First-principles data

We ran scalar-relativistic r2SCAN on an isolated pair of neutral P and Kr atoms (lowest electronic state found, spin-unrestricted) and found that its expectation value of S² (0.5 Å apart) is 3.75, its expectation value of S² (0.6 Å apart) is 3.76, its expectation value of S² (0.7 Å apart) is 3.76, its expectation value of S² (0.8 Å apart) is 3.76, its expectation value of S² (0.9 Å apart) is 3.76 and its expectation value of S² (1 Å apart) is 0.76.
We ran scalar-relativistic r2SCAN on an isolated pair of neutral Ar and Zn atoms (lowest electronic state found, spin-unrestricted) and found that its expectation value of S² (1.1 Å apart) is 0.00, its expectation value of S² (1.2 Å apart) is 0.00, its expectation value of S² (1.3 Å apart) is 0.00, its expectation value of S² (1.4 Å apart) is 0.00, its expectation value of S² (1.5 Å apart) is 0.00 and its expectation value of S² (1.6 Å apart) is 0.00.
When an isolated system of one neutral vanadium atom and one neutral cesium atom (lowest electronic state found, unrestricted calculation) is calculated with scalar-relativistic r2SCAN, the expectation value of S² (0.3 Å apart) is 0.00, the expectation value of S² (0.35 Å apart) is 2.01, the expectation value of S² (0.4 Å apart) is 6.01, the expectation value of S² (0.45 Å apart) is 2.04, the expectation value of S² (0.5 Å apart) is 2.01 and the expectation value of S² (0.6 Å apart) is 2.01.
When an isolated system of one neutral zinc atom and one neutral tin atom (lowest electronic state found, unrestricted calculation) is calculated with scalar-relativistic r2SCAN, the expectation value of S² (1.3 Å apart) is 2.01, the expectation value of S² (1.4 Å apart) is 2.01, the expectation value of S² (1.5 Å apart) is 2.01, the expectation value of S² (1.6 Å apart) is 2.01, the expectation value of S² (1.8 Å apart) is 2.01 and the expectation value of S² (2 Å apart) is 2.01.
When an isolated system of one neutral phosphorus atom and one neutral hafnium atom (lowest electronic state found, unrestricted calculation) is calculated with scalar-relativistic r2SCAN, the expectation value of S² (0.6 Å apart) is 0.75, the expectation value of S² (0.7 Å apart) is 0.76, the expectation value of S² (0.8 Å apart) is 0.75, the expectation value of S² (0.9 Å apart) is 0.75, the expectation value of S² (1 Å apart) is 3.76 and the expectation value of S² (1.1 Å apart) is 3.76.
We ran scalar-relativistic r2SCAN on an isolated pair of neutral He atoms (lowest electronic state found, spin-unrestricted) and found that its expectation value of S² (1.2 Å apart) is 0.00, its expectation value of S² (1.3 Å apart) is 0.00, its expectation value of S² (1.4 Å apart) is 0.00, its expectation value of S² (1.5 Å apart) is 0.00, its expectation value of S² (1.6 Å apart) is 0.00 and its expectation value of S² (1.8 Å apart) is 0.00.
When an isolated system of one neutral carbon atom and one neutral oxygen atom (lowest electronic state found, unrestricted calculation) is calculated with scalar-relativistic r2SCAN, the expectation value of S² (0.6 Å apart) is 0.00, the expectation value of S² (0.7 Å apart) is 0.00, the expectation value of S² (0.8 Å apart) is 0.00, the expectation value of S² (0.9 Å apart) is 0.00 and the expectation value of S² (1 Å apart) is 0.00.
We ran scalar-relativistic r2SCAN on an isolated pair of neutral Ag and Cd atoms (lowest electronic state found, spin-unrestricted) and found that its expectation value of S² (1.4 Å apart) is 0.76, its expectation value of S² (1.5 Å apart) is 0.76, its expectation value of S² (1.6 Å apart) is 0.76, its expectation value of S² (1.8 Å apart) is 0.76, its expectation value of S² (2 Å apart) is 0.76 and its expectation value of S² (2.2 Å apart) is 0.76.
We ran scalar-relativistic r2SCAN on an isolated pair of neutral K atoms (lowest electronic state found, spin-unrestricted) and found that its expectation value of S² (0.5 Å apart) is 1.52, its expectation value of S² (0.6 Å apart) is 1.81, its expectation value of S² (0.7 Å apart) is 0.00, its expectation value of S² (0.8 Å apart) is 6.00, its expectation value of S² (0.9 Å apart) is 6.00 and its expectation value of S² (1 Å apart) is 2.35.
We ran scalar-relativistic r2SCAN on an isolated system of one neutral lithium atom and one neutral platinum atom (lowest electronic state found, unrestricted calculation) and found that its expectation value of S² (0.9 Å apart) is 0.75, its expectation value of S² (1 Å apart) is 0.75, its expectation value of S² (1.1 Å apart) is 0.76, its expectation value of S² (1.2 Å apart) is 0.76, its expectation value of S² (1.3 Å apart) is 0.75 and its expectation value of S² (1.4 Å apart) is 0.75.
We ran scalar-relativistic r2SCAN on an isolated system of one neutral helium atom and one neutral cesium atom (lowest electronic state found, unrestricted calculation) and found that its expectation value of S² (0.1 Å apart) is 1.28, its expectation value of S² (0.125 Å apart) is 1.20, its expectation value of S² (0.15 Å apart) is 0.76, its expectation value of S² (0.2 Å apart) is 0.75, its expectation value of S² (0.25 Å apart) is 0.75 and its expectation value of S² (0.3 Å apart) is 0.75.
We ran scalar-relativistic r2SCAN on an isolated system of one neutral silicon atom and one neutral argon atom (lowest electronic state found, unrestricted calculation) and found that its expectation value of S² (2.8 Å apart) is 2.01.
We ran scalar-relativistic r2SCAN on an isolated system of one neutral helium atom and one neutral niobium atom (lowest electronic state found, unrestricted calculation) and found that its expectation value of S² (0.7 Å apart) is 8.75, its expectation value of S² (0.8 Å apart) is 8.75, its expectation value of S² (0.9 Å apart) is 8.75, its expectation value of S² (1 Å apart) is 8.75, its expectation value of S² (1.1 Å apart) is 8.75 and its expectation value of S² (1.2 Å apart) is 8.75.
We ran scalar-relativistic r2SCAN on an isolated pair of neutral He and Re atoms (lowest electronic state found, spin-unrestricted) and found that its expectation value of S² (0.35 Å apart) is 3.76, its expectation value of S² (0.4 Å apart) is 3.76, its expectation value of S² (0.45 Å apart) is 3.76, its expectation value of S² (0.5 Å apart) is 0.76, its expectation value of S² (0.6 Å apart) is 0.76 and its expectation value of S² (0.7 Å apart) is 0.76.
When an isolated pair of neutral Kr and W atoms (lowest electronic state found, spin-unrestricted) is calculated with scalar-relativistic r2SCAN, the expectation value of S² (0.35 Å apart) is 2.01, the expectation value of S² (0.4 Å apart) is 2.01, the expectation value of S² (0.45 Å apart) is 2.01, the expectation value of S² (0.5 Å apart) is 2.07, the expectation value of S² (0.6 Å apart) is 2.02 and the expectation value of S² (0.7 Å apart) is 2.01.
When an isolated system of one neutral magnesium atom and one neutral manganese atom (lowest electronic state found, unrestricted calculation) is calculated with scalar-relativistic r2SCAN, the expectation value of S² (0.15 Å apart) is 0.80, the expectation value of S² (0.2 Å apart) is 0.78, the expectation value of S² (0.25 Å apart) is 0.76, the expectation value of S² (0.3 Å apart) is 0.75, the expectation value of S² (0.35 Å apart) is 0.77 and the expectation value of S² (0.4 Å apart) is 0.77.
When an isolated pair of neutral Co and Ge atoms (lowest electronic state found, spin-unrestricted) is calculated with scalar-relativistic r2SCAN, the expectation value of S² (0.6 Å apart) is 0.76, the expectation value of S² (0.7 Å apart) is 3.76, the expectation value of S² (0.8 Å apart) is 3.75, the expectation value of S² (0.9 Å apart) is 3.76, the expectation value of S² (1 Å apart) is 3.76 and the expectation value of S² (1.1 Å apart) is 0.76.
We ran scalar-relativistic r2SCAN on an isolated pair of neutral Cr and Y atoms (lowest electronic state found, spin-unrestricted) and found that its expectation value of S² (2 Å apart) is 4.34 and its expectation value of S² (2.2 Å apart) is 4.86.
When an isolated system of one neutral argon atom and one neutral palladium atom (lowest electronic state found, unrestricted calculation) is calculated with scalar-relativistic r2SCAN, the expectation value of S² (1.2 Å apart) is 0.00, the expectation value of S² (1.3 Å apart) is 0.00, the expectation value of S² (1.4 Å apart) is 0.00, the expectation value of S² (1.5 Å apart) is 0.00, the expectation value of S² (1.6 Å apart) is 0.00 and the expectation value of S² (1.8 Å apart) is 0.00.
We ran scalar-relativistic r2SCAN on an isolated system of one neutral selenium atom and one neutral antimony atom (lowest electronic state found, unrestricted calculation) and found that its expectation value of S² (1.3 Å apart) is 0.76, its expectation value of S² (1.4 Å apart) is 0.76, its expectation value of S² (1.5 Å apart) is 0.76, its expectation value of S² (1.6 Å apart) is 0.76, its expectation value of S² (1.8 Å apart) is 0.76 and its expectation value of S² (2 Å apart) is 0.76.
We ran scalar-relativistic r2SCAN on an isolated pair of neutral Pd and Au atoms (lowest electronic state found, spin-unrestricted) and found that its expectation value of S² (0.4 Å apart) is 3.76, its expectation value of S² (0.45 Å apart) is 1.75, its expectation value of S² (0.5 Å apart) is 1.13, its expectation value of S² (0.6 Å apart) is 0.76, its expectation value of S² (0.7 Å apart) is 0.76 and its expectation value of S² (0.8 Å apart) is 0.76.
When an isolated system of one neutral potassium atom and one neutral nickel atom (lowest electronic state found, unrestricted calculation) is calculated with scalar-relativistic r2SCAN, the expectation value of S² (1.8 Å apart) is 0.76, the expectation value of S² (2 Å apart) is 0.77 and the expectation value of S² (2.2 Å apart) is 0.76.
We ran scalar-relativistic r2SCAN on an isolated system of one neutral magnesium atom and one neutral palladium atom (lowest electronic state found, unrestricted calculation) and found that its expectation value of S² (1.1 Å apart) is 0.69, its expectation value of S² (1.2 Å apart) is 0.33, its expectation value of S² (1.3 Å apart) is 0.00, its expectation value of S² (1.4 Å apart) is 0.00, its expectation value of S² (1.5 Å apart) is 0.00 and its expectation value of S² (1.6 Å apart) is 0.00.
We ran scalar-relativistic r2SCAN on an isolated system of one neutral iodine atom and one neutral platinum atom (lowest electronic state found, unrestricted calculation) and found that its expectation value of S² (0.9 Å apart) is 0.75, its expectation value of S² (1 Å apart) is 0.75, its expectation value of S² (1.1 Å apart) is 0.75, its expectation value of S² (1.2 Å apart) is 0.75, its expectation value of S² (1.3 Å apart) is 0.75 and its expectation value of S² (1.4 Å apart) is 0.76.